First-principles data

compound & space group & functional & reflectance (450 nm) [%] & reflectance (550 nm) [%] & reflectance (633 nm) [%] & reflectance (650 nm) [%] \\
\hline
InTiZr$_2$N & P4/mmm & DFT-r2SCAN & 57 & 51 & 51 & 51 \\
AgPt$_6$B$_3$ & Cm & DFT-r2SCAN & 53 & 54 & 58 & 59 \\
Pt$_2$PdSrGe$_2$ & P$\bar{3}$m1 & DFT-r2SCAN & 47 & 59 & 59 & 60 \\
Ir$_2$MgO$_6$ & P4$_2$/mnm & DFT-r2SCAN & 28 & 24 & 29 & 37 \\
GeAsTe3 & P21/m & r²SCAN+rVV10 & 62 & 58 & 56 & 56 \\
Rh$_6$MoV & P4/mmm & DFT-r2SCAN & 74 & 76 & 72 & 71 \\
RhLa$_2$Si$_3$ & Fmmm & DFT-r2SCAN & 44 & 48 & 50 & 50 \\
AlPt$_2$Mg$_2$ & Immm & DFT-r2SCAN & 48 & 48 & 56 & 57 \\
SnAlCa & Pnma & DFT-r2SCAN & 59 & 51 & 56 & 57 \\
CaAg2Al5 & Immm & DFT-r2SCAN & 68 & 64 & 61 & 61 \\
AuAsTe & Ima2 & r²SCAN+rVV10 & 55 & 49 & 51 & 52 \\
ordered CaGa$_{0.5}$Al$_{3.5}$ & P4mm & DFT-r2SCAN & 63 & 60 & 59 & 58 \\
Zn$_2$MgLaSi$_2$ & P$\bar{3}$m1 & DFT-r2SCAN & 54 & 51 & 54 & 54 \\
Al$_4$NiYGe$_2$ & R$\bar{3}$m & DFT-r2SCAN & 48 & 51 & 48 & 47 \\
Al$_3$Cu$_2$Y$_2$ & C2/m & DFT-r2SCAN & 52 & 55 & 56 & 56 \\
Zn$_3$SrGe$_2$ & C2/m & DFT-r2SCAN & 58 & 56 & 54 & 53 \\
Bi$_4$Sc$_2$Ba$_3$ & C2/m & r²SCAN+rVV10 & 33 & 38 & 36 & 36 \\
Bi$_{12}$Ir$_4$Sr & Im$\bar{3}$ & r²SCAN+rVV10 & 59 & 58 & 59 & 59 \\
BaCaPd2 & Amm2 & DFT-r2SCAN & 43 & 44 & 45 & 46 \\
Au$_3$Ag$_4$ & C2/m & DFT-r2SCAN & 50 & 84 & 90 & 91 \\
Ir$_2$Mg$_2$Ge & Immm & DFT-r2SCAN & 42 & 49 & 52 & 53 \\
Ga$_2$In & I4/mmm & DFT-r2SCAN & 92 & 91 & 91 & 91 \\
Sr6IrCu & C2/m & r²SCAN+rVV10 & 45 & 56 & 58 & 58 \\
Sn$_2$AuPd$_6$ & C2/m & DFT-r2SCAN & 45 & 56 & 63 & 64 \\